Simulation summary

monoclinic HfO2 (P21/c), Ba on Hf's site, in its lowest form at each charge | DFT-HSE06 (remark: not checked against measurements) | change in formation energy at a hydrostatic volume change of -1.5% (charge -2, Fermi level at the valence band top): 379 meV | change in formation energy at a hydrostatic volume change of +1.5% (charge -2, Fermi level at the valence band top): -405 meV | change in formation energy at +2% biaxial strain in the (001) plane (charge -2, Fermi level at the valence band top): -850 meV | change in formation energy at -1% strain under uniaxial stress along [100] (charge -2, Fermi level at the valence band top): 188 meV | change in formation energy at +1% strain under uniaxial stress along [100] (charge -2, Fermi level at the valence band top): -203 meV